First-principles data

Q: What does DFT-r2SCAN give for tetragonal Hf4Co5Zn (space group No. 123)?
A: The Drude plasma energy ħΩ_p is 3.16 eV, the RMS Fermi velocity is 3.36 ×10⁵ m/s, the ρ·λ is 19.0 ×10⁻¹⁶ Ω m², the minimum plasma frequency is 1.65 eV, the maximum plasma energy ħω_p is 3.69 eV and the resistivity scaling figure of merit ρλ for the best axis is 14.4 ×10⁻¹⁶ Ω m².

Q: What does r2SCAN+rVV10 give for orthorhombic TaNiTe2 (space group No. 53)?
A: The Drude plasma energy ħΩ_p is 1.98 eV, the RMS Fermi velocity is 2.90 ×10⁵ m/s, the ρ·λ is 38.9 ×10⁻¹⁶ Ω m², the minimum plasma frequency is 1.13 eV, the maximum plasma energy ħω_p is 2.96 eV and the resistivity scaling figure of merit ρλ for the best axis is 18.6 ×10⁻¹⁶ Ω m².